Computed values

[ωB97M-V//ωB97X-D3(BJ)] gas-phase dissociation W(NtBu)2(NMe2)⁻ → W(NtBu)2 + NMe2⁻ (remark: not checked against measurements; spin-contaminated): dissociation energy at 0 K = 4.73 eV
[ωB97M-V//ωB97X-D3(BJ)] fragmentation pathway [MoO2Cl2(OH2)]⁺ → MoOCl2(OH2) + [O]⁺ (gas phase) (remark: not checked against measurements): dissociation energy at 0 K = 8.68 eV